Relaxed structures from a DFT study of these cases:
- a 2-atom In cluster on β-Si3N4(10-10) with 4.5 NH2 and 4.5 NH per nm²
- a single In adatom on β-Si3N4(10-10) with 4.5 NH2 and 4.5 NH per nm²
- a 3-atom In cluster on β-Si3N4(10-10) with 4.5 NH2 and 4.5 NH per nm²
- a 4-atom In cluster on β-Si3N4(10-10) with 4.5 NH2 and 4.5 NH per nm²
- a 5-atom In cluster on β-Si3N4(10-10) with 4.5 NH2 and 4.5 NH per nm²
- a 6-atom In cluster on β-Si3N4(10-10) with 4.5 NH2 and 4.5 NH per nm²

They can include metastable forms and reference structures, such as a clean host or a free molecule. Learned potentials proposed many of the starting structures, and made any amorphous part.

A slab (H30In4N54Si36), relaxed in r2SCAN+rVV10 with the first 48 atoms held:
124
Lattice="11.5584 0 0 -1.5723 11.451 0 0 0 27.6" pbc="T T F"
H 10.956 0.417 2
H 8.768 2.326 2
H 6.58 4.234 2
H 4.391 6.142 2
H 2.203 8.051 2
H 0.014 9.96 2
H 4.838 0.961 3.159
H 2.649 2.87 3.159
H 0.461 4.778 3.159
H 9.831 6.686 3.159
H 7.642 8.595 3.159
H 5.454 10.504 3.159
Si 10.872 0.317 3.477
Si 8.683 2.225 3.477
Si 6.495 4.134 3.477
Si 4.306 6.042 3.477
Si 2.118 7.951 3.477
Si -0.071 9.859 3.477
N 5.232 0.477 3.956
N 9.247 0.663 3.975
N 3.044 2.386 3.956
N 7.058 2.571 3.975
N 0.855 4.294 3.956
N 4.87 4.48 3.975
N 10.225 6.203 3.956
N 2.681 6.388 3.975
N 8.037 8.111 3.956
N 0.493 8.297 3.975
N 5.848 10.02 3.956
N 9.863 10.205 3.975
N 0.355 1.511 4.179
N 9.725 3.42 4.179
N 7.536 5.328 4.179
N 5.348 7.237 4.179
N 3.159 9.145 4.179
N 0.971 11.054 4.179
Si 1.998 1.186 4.629
Si -0.19 3.095 4.629
Si 9.18 5.004 4.629
Si 6.991 6.912 4.629
Si 4.803 8.82 4.629
Si 2.614 10.729 4.629
Si 6.138 1.516 4.997
Si 3.95 3.425 4.997
Si 1.761 5.333 4.997
Si -0.427 7.242 4.997
Si 8.943 9.15 4.997
Si 6.754 11.059 4.997
N 7.261 0.605 5.948
N 5.071 2.512 5.947
N 2.877 4.417 5.949
N 0.688 6.327 5.944
N 10.056 8.228 5.943
N 7.873 10.145 5.944
N 2.112 1.274 6.353
N -0.071 3.188 6.36
N 9.303 5.101 6.359
N 7.102 6.997 6.353
N 4.915 8.911 6.352
N 2.729 10.819 6.354
Si 3.248 0.368 7.304
Si 1.072 2.285 7.306
Si 10.447 4.21 7.307
Si 8.243 6.106 7.306
Si 6.047 8.004 7.303
Si 3.86 9.91 7.31
Si 7.382 0.732 7.673
Si 5.194 2.654 7.672
Si 3.011 4.57 7.677
Si 0.835 6.485 7.667
Si 10.195 8.376 7.664
Si 8.003 10.277 7.668
N 6.845 2.325 8.141
N 2.469 6.156 8.137
N 0.277 8.064 8.131
N 9.645 9.954 8.133
N 9.037 0.416 8.154
N 4.653 4.237 8.152
N 4.152 1.45 8.268
N 1.97 3.358 8.294
N -0.203 5.273 8.282
N 9.154 7.174 8.277
N 6.964 9.074 8.266
N 4.774 10.982 8.274
N 0.176 1.249 8.382
N 9.548 3.178 8.399
N 7.353 5.076 8.39
N 5.163 6.981 8.386
N 2.97 8.89 8.392
N 0.784 10.801 8.393
Si 10.101 1.601 8.809
Si 7.905 3.5 8.814
Si -0.853 11.117 8.832
Si 5.713 5.41 8.853
Si 3.534 7.314 8.871
Si 1.341 9.219 8.858
H 2.168 3.03 9.23
H -0.05 4.985 9.238
H 4.126 1.296 9.271
H 9.037 7.102 9.278
H 6.962 8.904 9.265
H 4.767 10.82 9.276
N -1.088 10.941 10.54
N 9.978 1.484 10.577
N 7.787 3.277 10.571
N 5.686 5.151 10.569
N 3.486 7.026 10.568
N 1.27 8.923 10.553
H 6.889 3.713 10.848
H 10.619 0.725 10.862
H 4.746 5.252 10.943
H 10.015 10.102 10.88
H 10.338 2.324 11.024
H 2.572 7.239 10.953
H 0.36 8.89 10.986
H 8.502 3.806 11.066
H 6.266 5.818 11.073
H 4.166 7.57 11.093
H 1.909 9.451 11.138
H -0.358 11.24 11.172
In 7.831 1.066 11.538
In 4.674 1.214 11.978
In 7.176 9.485 12.011
In 4.872 10.732 13.206

A slab (H30In4N54Si36), relaxed in r2SCAN+rVV10 with the first 48 atoms held:
124
Lattice="11.5584 0 0 -1.5723 11.451 0 0 0 27.6" pbc="T T F"
H 10.956 0.417 2
H 8.768 2.326 2
H 6.58 4.234 2
H 4.391 6.142 2
H 2.203 8.051 2
H 0.014 9.96 2
H 4.838 0.961 3.159
H 2.649 2.87 3.159
H 0.461 4.778 3.159
H 9.831 6.686 3.159
H 7.642 8.595 3.159
H 5.454 10.504 3.159
Si 10.872 0.317 3.477
Si 8.683 2.225 3.477
Si 6.495 4.134 3.477
Si 4.306 6.042 3.477
Si 2.118 7.951 3.477
Si -0.071 9.859 3.477
N 5.232 0.477 3.956
N 9.247 0.663 3.975
N 3.044 2.386 3.956
N 7.058 2.571 3.975
N 0.855 4.294 3.956
N 4.87 4.48 3.975
N 10.225 6.203 3.956
N 2.681 6.388 3.975
N 8.037 8.111 3.956
N 0.493 8.297 3.975
N 5.848 10.02 3.956
N 9.863 10.205 3.975
N 0.355 1.511 4.179
N 9.725 3.42 4.179
N 7.536 5.328 4.179
N 5.348 7.237 4.179
N 3.159 9.145 4.179
N 0.971 11.054 4.179
Si 1.998 1.186 4.629
Si -0.19 3.095 4.629
Si 9.18 5.004 4.629
Si 6.991 6.912 4.629
Si 4.803 8.82 4.629
Si 2.614 10.729 4.629
Si 6.138 1.516 4.997
Si 3.95 3.425 4.997
Si 1.761 5.333 4.997
Si -0.427 7.242 4.997
Si 8.943 9.15 4.997
Si 6.754 11.059 4.997
N 7.249 0.6 5.944
N 5.063 2.508 5.947
N 2.88 4.418 5.948
N 7.866 10.14 5.944
N 0.693 6.332 5.955
N 10.064 8.236 5.953
N 2.115 1.273 6.35
N -0.083 3.169 6.353
N 9.296 5.081 6.356
N 7.118 6.996 6.358
N 4.931 8.908 6.357
N 2.743 10.822 6.356
Si 3.244 0.366 7.302
Si 1.044 2.256 7.305
Si 10.417 4.161 7.309
Si 8.242 6.08 7.311
Si 6.057 7.995 7.306
Si 3.872 9.913 7.303
Si 7.38 0.74 7.67
Si 5.193 2.642 7.672
Si 2.999 4.532 7.672
Si 0.801 6.452 7.684
Si 10.184 8.371 7.684
Si 7.993 10.281 7.67
N 9.014 0.41 8.13
N 6.829 2.32 8.141
N 9.628 9.948 8.143
N 4.639 4.219 8.16
N 2.445 6.112 8.168
N 0.264 8.034 8.194
N 4.155 1.433 8.277
N 1.952 3.334 8.269
N -0.245 5.247 8.284
N 9.137 7.161 8.303
N 6.952 9.067 8.304
N 4.775 10.975 8.298
N 0.161 1.23 8.384
N 9.534 3.14 8.397
N 7.352 5.053 8.391
N 5.155 6.949 8.368
N 2.971 8.864 8.361
N 0.776 10.783 8.363
Si 5.719 5.377 8.849
Si 3.527 7.296 8.8
Si 1.342 9.222 8.843
Si 10.089 1.555 8.863
Si 7.903 3.468 8.861
Si -0.856 11.105 8.856
H -0.112 4.964 9.249
H 9.421 6.765 9.19
H 7.28 8.649 9.164
H 5.078 10.573 9.174
H 4.205 1.22 9.262
H 1.961 3.158 9.267
N 10.035 1.24 10.555
N 7.841 3.171 10.557
N 5.609 5.26 10.563
N 3.408 7.129 10.578
N 1.406 9.09 10.577
N -0.909 10.804 10.555
H 2.867 7.92 10.949
H 9.719 10.983 10.922
H 9.136 1.483 10.957
H 6.932 3.165 10.994
H 4.962 4.614 10.999
H 4.324 7.01 11.004
H 0.478 9.142 10.986
H 1.926 9.868 10.975
H 10.756 1.726 11.081
H 8.506 3.664 11.144
H 6.444 5.376 11.116
H -0.267 11.371 11.102
In 2.136 5.41 11.389
In -0.522 6.159 12.222
In 2.554 2.83 12.378
In -0.055 3.606 13.202

A slab (H30In4N54Si36), relaxed in r2SCAN+rVV10 with the first 48 atoms held:
124
Lattice="11.5584 0 0 -1.5723 11.451 0 0 0 27.6" pbc="T T F"
H 10.956 0.417 2
H 8.768 2.326 2
H 6.58 4.234 2
H 4.391 6.142 2
H 2.203 8.051 2
H 0.014 9.96 2
H 4.838 0.961 3.159
H 2.649 2.87 3.159
H 0.461 4.778 3.159
H 9.831 6.686 3.159
H 7.642 8.595 3.159
H 5.454 10.504 3.159
Si 10.872 0.317 3.477
Si 8.683 2.225 3.477
Si 6.495 4.134 3.477
Si 4.306 6.042 3.477
Si 2.118 7.951 3.477
Si -0.071 9.859 3.477
N 5.232 0.477 3.956
N 9.247 0.663 3.975
N 3.044 2.386 3.956
N 7.058 2.571 3.975
N 0.855 4.294 3.956
N 4.87 4.48 3.975
N 10.225 6.203 3.956
N 2.681 6.388 3.975
N 8.037 8.111 3.956
N 0.493 8.297 3.975
N 5.848 10.02 3.956
N 9.863 10.205 3.975
N 0.355 1.511 4.179
N 9.725 3.42 4.179
N 7.536 5.328 4.179
N 5.348 7.237 4.179
N 3.159 9.145 4.179
N 0.971 11.054 4.179
Si 1.998 1.186 4.629
Si -0.19 3.095 4.629
Si 9.18 5.004 4.629
Si 6.991 6.912 4.629
Si 4.803 8.82 4.629
Si 2.614 10.729 4.629
Si 6.138 1.516 4.997
Si 3.95 3.425 4.997
Si 1.761 5.333 4.997
Si -0.427 7.242 4.997
Si 8.943 9.15 4.997
Si 6.754 11.059 4.997
N 7.252 0.598 5.941
N 5.065 2.514 5.945
N 10.051 8.227 5.942
N 7.861 10.14 5.943
N 2.881 4.42 5.953
N 0.689 6.322 5.952
N 2.122 1.276 6.362
N -0.078 3.165 6.356
N 9.304 5.083 6.355
N 7.116 6.996 6.356
N 4.928 8.907 6.354
N 2.738 10.826 6.362
Si 3.22 0.344 7.313
Si 1.041 2.251 7.317
Si 10.42 4.16 7.309
Si 8.237 6.073 7.305
Si 6.048 7.986 7.305
Si 3.85 9.882 7.299
Si 7.39 0.727 7.66
Si 5.184 2.644 7.67
Si 2.997 4.544 7.684
Si 0.807 6.451 7.683
Si 10.174 8.361 7.668
Si 7.988 10.273 7.668
N 9.012 0.401 8.149
N 6.816 2.294 8.128
N 0.248 8.027 8.139
N 9.618 9.94 8.118
N 4.638 4.209 8.168
N 2.441 6.113 8.19
N 1.985 3.305 8.276
N -0.234 5.234 8.296
N 9.125 7.154 8.298
N 6.931 9.072 8.298
N 4.751 10.975 8.294
N 0.158 1.219 8.392
N 4.207 1.364 8.354
N 9.526 3.132 8.38
N 7.338 5.024 8.357
N 5.142 6.946 8.353
N 2.952 8.858 8.355
N 0.76 10.758 8.374
H 4.918 0.693 8.697
Si 7.891 3.449 8.829
Si 5.718 5.389 8.837
Si 10.088 1.556 8.876
Si 3.518 7.296 8.853
Si 1.321 9.18 8.862
Si -0.872 11.08 8.863
H -0.028 4.901 9.228
H 9.405 6.774 9.191
H 7.213 8.688 9.189
H 5.069 10.553 9.159
H 2.011 3.131 9.278
N 7.769 3.177 10.513
N 1.265 8.877 10.55
N -0.974 10.721 10.542
N 10.062 1.291 10.571
N 5.686 5.313 10.593
N 3.543 7.134 10.576
In 3.545 1.399 10.833
H 6.898 2.852 10.924
H 0.337 9.044 10.925
H 9.657 10.884 10.918
H 9.189 1.499 11.035
H 6.6 5.192 11.006
H 5.206 6.131 10.963
H 2.605 7.121 10.964
H 4.004 7.925 11.022
H 10.838 1.669 11.099
H 1.92 9.436 11.091
H -0.3 11.204 11.129
H 8.372 3.626 11.186
In 5.859 0.048 12.047
In 4.133 3.948 12.03
In 6.139 2.485 13.657

A slab (H30In4N54Si36), relaxed in r2SCAN+rVV10 with the first 48 atoms held:
124
Lattice="11.5584 0 0 -1.5723 11.451 0 0 0 27.6" pbc="T T F"
H 10.956 0.417 2
H 8.768 2.326 2
H 6.58 4.234 2
H 4.391 6.142 2
H 2.203 8.051 2
H 0.014 9.96 2
H 4.838 0.961 3.159
H 2.649 2.87 3.159
H 0.461 4.778 3.159
H 9.831 6.686 3.159
H 7.642 8.595 3.159
H 5.454 10.504 3.159
Si 10.872 0.317 3.477
Si 8.683 2.225 3.477
Si 6.495 4.134 3.477
Si 4.306 6.042 3.477
Si 2.118 7.951 3.477
Si -0.071 9.859 3.477
N 5.232 0.477 3.956
N 9.247 0.663 3.975
N 3.044 2.386 3.956
N 7.058 2.571 3.975
N 0.855 4.294 3.956
N 4.87 4.48 3.975
N 10.225 6.203 3.956
N 2.681 6.388 3.975
N 8.037 8.111 3.956
N 0.493 8.297 3.975
N 5.848 10.02 3.956
N 9.863 10.205 3.975
N 0.355 1.511 4.179
N 9.725 3.42 4.179
N 7.536 5.328 4.179
N 5.348 7.237 4.179
N 3.159 9.145 4.179
N 0.971 11.054 4.179
Si 1.998 1.186 4.629
Si -0.19 3.095 4.629
Si 9.18 5.004 4.629
Si 6.991 6.912 4.629
Si 4.803 8.82 4.629
Si 2.614 10.729 4.629
Si 6.138 1.516 4.997
Si 3.95 3.425 4.997
Si 1.761 5.333 4.997
Si -0.427 7.242 4.997
Si 8.943 9.15 4.997
Si 6.754 11.059 4.997
N 7.256 0.598 5.949
N 5.065 2.505 5.947
N 2.883 4.419 5.948
N 0.694 6.329 5.948
N 10.061 8.233 5.947
N 7.87 10.144 5.949
N 2.098 1.274 6.355
N -0.105 3.162 6.355
N 9.286 5.088 6.356
N 7.112 7.006 6.356
N 4.923 8.922 6.356
N 2.727 10.835 6.356
Si 3.237 0.377 7.311
Si 1.046 2.275 7.306
Si 10.416 4.183 7.307
Si 8.236 6.095 7.312
Si 6.052 8.008 7.306
Si 3.859 9.923 7.305
Si 7.389 0.743 7.673
Si 5.193 2.648 7.671
Si 3.005 4.551 7.675
Si 0.82 6.457 7.675
Si 10.193 8.366 7.671
Si 8.006 10.282 7.674
N 6.837 2.326 8.131
N 9.649 9.947 8.136
N 9.036 0.419 8.155
N 4.646 4.226 8.157
N 2.461 6.132 8.171
N 0.274 8.037 8.159
N 4.154 1.443 8.282
N 1.956 3.349 8.266
N -0.223 5.25 8.272
N 9.148 7.163 8.295
N 6.965 9.073 8.288
N 4.781 10.983 8.277
N 0.161 1.259 8.412
N 9.524 3.174 8.412
N 7.345 5.075 8.399
N 5.148 6.97 8.366
N 2.948 8.891 8.366
N 0.769 10.809 8.398
Si 10.087 1.606 8.848
Si 3.522 7.329 8.82
Si 7.881 3.49 8.858
Si 5.708 5.398 8.854
Si 1.312 9.233 8.853
Si -0.876 11.127 8.858
H -0.083 4.967 9.24
H 9.388 6.796 9.208
H 7.143 8.754 9.229
H 3.904 1.486 9.261
H 1.719 3.387 9.255
H 4.758 10.825 9.274
N 10.006 1.501 10.615
N 7.775 3.181 10.555
N 5.584 5.282 10.562
N 3.457 7.247 10.6
N 1.226 9.082 10.562
N -1.155 10.971 10.557
H 10.337 0.578 10.907
H 9.047 1.692 10.913
H 6.836 3.111 10.923
H -1.104 10.029 10.919
H 4.901 4.684 11.013
H 4.381 7.029 10.968
H 3.087 8.124 10.964
H 0.702 8.337 11.008
H 6.393 5.428 11.144
H 1.279 9.899 11.15
H 0.951 0.139 11.163
H 8.328 3.782 11.162
In 2.113 5.696 11.792
In 2.548 2.908 11.872
In -0.264 2.973 11.872
In -0.709 5.748 11.866

A slab (H30In4N54Si36), relaxed in r2SCAN+rVV10 with the first 48 atoms held:
124
Lattice="11.5584 0 0 -1.5723 11.451 0 0 0 27.6" pbc="T T F"
H 10.956 0.417 2
H 8.768 2.326 2
H 6.58 4.234 2
H 4.391 6.142 2
H 2.203 8.051 2
H 0.014 9.96 2
H 4.838 0.961 3.159
H 2.649 2.87 3.159
H 0.461 4.778 3.159
H 9.831 6.686 3.159
H 7.642 8.595 3.159
H 5.454 10.504 3.159
Si 10.872 0.317 3.477
Si 8.683 2.225 3.477
Si 6.495 4.134 3.477
Si 4.306 6.042 3.477
Si 2.118 7.951 3.477
Si -0.071 9.859 3.477
N 5.232 0.477 3.956
N 9.247 0.663 3.975
N 3.044 2.386 3.956
N 7.058 2.571 3.975
N 0.855 4.294 3.956
N 4.87 4.48 3.975
N 10.225 6.203 3.956
N 2.681 6.388 3.975
N 8.037 8.111 3.956
N 0.493 8.297 3.975
N 5.848 10.02 3.956
N 9.863 10.205 3.975
N 0.355 1.511 4.179
N 9.725 3.42 4.179
N 7.536 5.328 4.179
N 5.348 7.237 4.179
N 3.159 9.145 4.179
N 0.971 11.054 4.179
Si 1.998 1.186 4.629
Si -0.19 3.095 4.629
Si 9.18 5.004 4.629
Si 6.991 6.912 4.629
Si 4.803 8.82 4.629
Si 2.614 10.729 4.629
Si 6.138 1.516 4.997
Si 3.95 3.425 4.997
Si 1.761 5.333 4.997
Si -0.427 7.242 4.997
Si 8.943 9.15 4.997
Si 6.754 11.059 4.997
N 7.258 0.602 5.949
N 5.064 2.506 5.946
N 2.876 4.412 5.944
N 0.686 6.321 5.941
N 10.059 8.234 5.947
N 7.875 10.15 5.95
N 2.111 1.273 6.356
N -0.082 3.18 6.356
N 9.292 5.093 6.355
N 7.11 7.005 6.359
N 4.922 8.916 6.359
N 2.733 10.824 6.359
Si 3.248 0.373 7.315
Si 1.067 2.286 7.304
Si 10.43 4.197 7.303
Si 8.238 6.096 7.312
Si 6.049 8.006 7.314
Si 3.861 9.914 7.315
Si 7.388 0.746 7.672
Si 5.198 2.662 7.669
Si 3.018 4.561 7.666
Si 0.827 6.464 7.66
Si 10.2 8.371 7.67
Si 8.013 10.282 7.676
N 6.841 2.33 8.125
N 4.657 4.246 8.142
N 2.464 6.14 8.122
N 0.284 8.041 8.135
N 9.658 9.954 8.144
N 9.037 0.419 8.163
N 4.161 1.451 8.277
N 1.972 3.358 8.273
N -0.225 5.269 8.277
N 9.148 7.172 8.295
N 6.967 9.079 8.293
N 4.783 10.984 8.285
N 0.172 1.265 8.394
N 9.535 3.178 8.395
N 7.352 5.074 8.399
N 5.155 6.988 8.398
N 2.97 8.895 8.406
N 0.787 10.805 8.409
Si 10.099 1.611 8.812
Si 7.89 3.492 8.849
Si 3.511 7.306 8.845
Si 5.718 5.409 8.873
Si 1.32 9.22 8.86
Si -0.86 11.136 8.861
H 9.384 6.807 9.209
H 7.2 8.715 9.207
H 4.923 10.697 9.242
H 4.124 1.309 9.276
H 1.94 3.214 9.276
H -0.141 5.038 9.261
N 3.357 6.996 10.527
N 10.057 1.559 10.594
N 7.803 3.183 10.551
N 5.675 5.147 10.578
N 1.027 9.065 10.553
N -1.12 11.043 10.571
H 10.417 0.65 10.911
H 9.101 1.756 10.91
H 6.853 3.288 10.896
H 2.534 6.514 10.864
H 0.98 8.13 10.935
H -0.836 10.134 10.927
H 4.806 5.461 10.998
H 0.996 0.283 11.088
H 8.386 3.806 11.109
H 6.446 5.559 11.089
H 3.695 7.652 11.216
H 1.553 9.654 11.185
In -0.198 3.111 11.604
In 2.51 2.882 12.446
In 10.473 5.707 12.392
In 1.484 5.315 13.393

A slab (H30In4N54Si36), relaxed in PBEsol with the first 48 atoms held:
124
Lattice="11.5584 0 0 -1.5723 11.451 0 0 0 27.6" pbc="T T F"
H 10.956 0.417 2
H 8.768 2.326 2
H 6.58 4.234 2
H 4.391 6.142 2
H 2.203 8.051 2
H 0.014 9.96 2
H 4.838 0.961 3.159
H 2.649 2.87 3.159
H 0.461 4.778 3.159
H 9.831 6.686 3.159
H 7.642 8.595 3.159
H 5.454 10.504 3.159
Si 10.872 0.317 3.477
Si 8.683 2.225 3.477
Si 6.495 4.134 3.477
Si 4.306 6.042 3.477
Si 2.118 7.951 3.477
Si -0.071 9.859 3.477
N 5.232 0.477 3.956
N 9.247 0.663 3.975
N 3.044 2.386 3.956
N 7.058 2.571 3.975
N 0.855 4.294 3.956
N 4.87 4.48 3.975
N 10.225 6.203 3.956
N 2.681 6.388 3.975
N 8.037 8.111 3.956
N 0.493 8.297 3.975
N 5.848 10.02 3.956
N 9.863 10.205 3.975
N 0.355 1.511 4.179
N 9.725 3.42 4.179
N 7.536 5.328 4.179
N 5.348 7.237 4.179
N 3.159 9.145 4.179
N 0.971 11.054 4.179
Si 1.998 1.186 4.629
Si -0.19 3.095 4.629
Si 9.18 5.004 4.629
Si 6.991 6.912 4.629
Si 4.803 8.82 4.629
Si 2.614 10.729 4.629
Si 6.138 1.516 4.997
Si 3.95 3.425 4.997
Si 1.761 5.333 4.997
Si -0.427 7.242 4.997
Si 8.943 9.15 4.997
Si 6.754 11.059 4.997
N 7.257 0.601 5.955
N 5.066 2.506 5.954
N 2.883 4.419 5.954
N 0.695 6.33 5.955
N 10.063 8.237 5.953
N 7.874 10.149 5.954
N 2.106 1.276 6.361
N -0.096 3.166 6.36
N 9.294 5.093 6.363
N 7.121 7.01 6.363
N 4.931 8.924 6.362
N 2.737 10.838 6.362
Si 3.25 0.385 7.324
Si 1.06 2.285 7.318
Si 10.43 4.193 7.319
Si 8.248 6.104 7.325
Si 6.064 8.018 7.318
Si 3.872 9.931 7.317
Si 7.399 0.753 7.684
Si 5.203 2.658 7.682
Si 3.014 4.559 7.686
Si 0.828 6.465 7.686
Si 10.202 8.376 7.682
Si 8.015 10.291 7.684
N 6.849 2.339 8.148
N 9.047 0.43 8.166
N 4.658 4.24 8.167
N 2.473 6.144 8.178
N 0.285 8.048 8.173
N 9.659 9.958 8.154
N 4.165 1.451 8.299
N 1.962 3.361 8.287
N -0.221 5.264 8.3
N 9.155 7.174 8.326
N 6.978 9.079 8.317
N 4.796 10.987 8.298
N 0.177 1.27 8.436
N 9.54 3.186 8.435
N 7.36 5.089 8.43
N 5.165 6.982 8.396
N 2.964 8.903 8.395
N 0.787 10.822 8.432
Si 3.535 7.336 8.845
Si 10.101 1.615 8.872
Si 7.896 3.501 8.888
Si 5.718 5.406 8.884
Si 1.325 9.241 8.883
Si -0.863 11.137 8.888
H 9.494 6.73 9.184
H 7.28 8.661 9.197
H 3.967 1.44 9.3
H 1.764 3.362 9.3
H -0.041 4.949 9.266
H 4.882 10.732 9.28
N 10.01 1.506 10.643
N 7.808 3.19 10.594
N 5.574 5.272 10.597
N 3.453 7.244 10.629
N 1.242 9.069 10.601
N -1.15 10.994 10.594
H 10.346 0.57 10.932
H 9.038 1.734 10.928
H 6.859 3.162 10.97
H 4.854 4.687 11.038
H 4.389 7.025 11.002
H 3.044 8.125 10.983
H 0.709 8.303 11.031
H -1.089 10.045 10.965
H 0.955 0.187 11.194
H 8.39 3.803 11.185
H 6.377 5.426 11.2
H 1.259 9.898 11.191
In 2.11 5.678 11.772
In 2.567 2.904 11.938
In -0.238 2.985 11.852
In -0.704 5.753 11.902

A slab (H30In4N54Si36), relaxed in rev-vdW-DF2 with the first 48 atoms held:
124
Lattice="11.5584 0 0 -1.5723 11.451 0 0 0 27.6" pbc="T T F"
H 10.956 0.417 2
H 8.768 2.326 2
H 6.58 4.234 2
H 4.391 6.142 2
H 2.203 8.051 2
H 0.014 9.96 2
H 4.838 0.961 3.159
H 2.649 2.87 3.159
H 0.461 4.778 3.159
H 9.831 6.686 3.159
H 7.642 8.595 3.159
H 5.454 10.504 3.159
Si 10.872 0.317 3.477
Si 8.683 2.225 3.477
Si 6.495 4.134 3.477
Si 4.306 6.042 3.477
Si 2.118 7.951 3.477
Si -0.071 9.859 3.477
N 5.232 0.477 3.956
N 9.247 0.663 3.975
N 3.044 2.386 3.956
N 7.058 2.571 3.975
N 0.855 4.294 3.956
N 4.87 4.48 3.975
N 10.225 6.203 3.956
N 2.681 6.388 3.975
N 8.037 8.111 3.956
N 0.493 8.297 3.975
N 5.848 10.02 3.956
N 9.863 10.205 3.975
N 0.355 1.511 4.179
N 9.725 3.42 4.179
N 7.536 5.328 4.179
N 5.348 7.237 4.179
N 3.159 9.145 4.179
N 0.971 11.054 4.179
Si 1.998 1.186 4.629
Si -0.19 3.095 4.629
Si 9.18 5.004 4.629
Si 6.991 6.912 4.629
Si 4.803 8.82 4.629
Si 2.614 10.729 4.629
Si 6.138 1.516 4.997
Si 3.95 3.425 4.997
Si 1.761 5.333 4.997
Si -0.427 7.242 4.997
Si 8.943 9.15 4.997
Si 6.754 11.059 4.997
N 7.255 0.598 5.958
N 5.066 2.506 5.957
N 2.883 4.42 5.959
N 0.695 6.33 5.96
N 10.061 8.233 5.957
N 7.871 10.144 5.958
N 2.098 1.276 6.366
N -0.104 3.163 6.367
N 9.288 5.088 6.367
N 7.115 7.008 6.366
N 4.925 8.924 6.365
N 2.728 10.837 6.366
Si 3.246 0.387 7.331
Si 1.054 2.285 7.33
Si 10.426 4.192 7.33
Si 8.246 6.104 7.332
Si 6.061 8.019 7.325
Si 3.867 9.933 7.324
Si 7.402 0.758 7.688
Si 5.206 2.664 7.687
Si 3.017 4.566 7.695
Si 0.833 6.471 7.696
Si 10.207 8.38 7.688
Si 8.019 10.297 7.689
N 6.854 2.346 8.147
N 9.666 9.968 8.15
N 9.053 0.44 8.164
N 4.662 4.245 8.179
N 2.478 6.152 8.196
N 0.29 8.056 8.182
N 4.166 1.455 8.307
N 1.966 3.363 8.298
N -0.213 5.263 8.303
N 9.158 7.178 8.321
N 6.976 9.088 8.313
N 4.79 10.996 8.303
N 5.169 6.99 8.415
N 2.966 8.914 8.415
N 0.18 1.28 8.466
N 9.543 3.195 8.467
N 7.365 5.097 8.453
N 0.789 10.833 8.453
Si 10.098 1.618 8.898
Si 7.893 3.504 8.906
Si 5.721 5.414 8.901
Si 3.539 7.347 8.872
Si 1.327 9.249 8.901
Si -0.864 11.141 8.905
H 9.385 6.815 9.248
H 3.922 1.486 9.297
H 1.729 3.398 9.297
H -0.084 4.986 9.286
H 7.138 8.776 9.268
H 4.76 10.84 9.308
N 7.766 3.171 10.608
N 5.581 5.28 10.617
N 1.231 9.082 10.619
N -1.167 10.957 10.609
N 9.988 1.48 10.668
N 3.47 7.264 10.658
H 10.318 0.543 10.956
H 9.017 1.683 10.958
H 6.813 3.099 10.963
H 4.4 7.039 11.035
H 3.08 8.143 11.027
H -1.124 9.999 10.957
H 4.876 4.686 11.064
H 0.708 8.321 11.063
H 0.938 0.121 11.236
H 8.313 3.775 11.234
H 6.387 5.432 11.217
H 1.268 9.905 11.215
In 2.579 2.86 11.942
In 2.117 5.696 11.911
In -0.756 5.769 11.943
In -0.279 2.951 11.993
